Simulation summary

Within r2SCAN, Gd6FeSb2 [P-62m] is found to have a bulk elastic modulus of 58 GPa.